Computed values

Calculations on an arsenic-for-selenium substitution (As_Se) in stannite copper cadmium germanium selenide [No. 121] (1 in every 16 substituted) with PBEsol yield a ΔE_sub of 0.96 eV.